Simulation summary

transition-state theory on rev-vdW-DF2//r2SCAN+rVV10 run on otherwise H-covered Si(001)-2×1 with rebonded SB steps, reaction Cl* + H* → HCl(g) (recombinative desorption) at the two atoms of the upper terrace's last dimer (Si-Cl and Si-H), 4.73 nm² cell (remark: r2SCAN+rVV10 missed its lab check on barriers; a bare dimer is flat rather than buckled in some state; the products lie above the transition state) finished: log10 of the rate constant in s⁻¹ at 400 °C = -4.5, log10 of the rate constant in s⁻¹ at 600 °C = -0.2, log10 of the rate constant in s⁻¹ at 800 °C = 2.4, log10 of the rate constant in s⁻¹ at 1000 °C = 4.2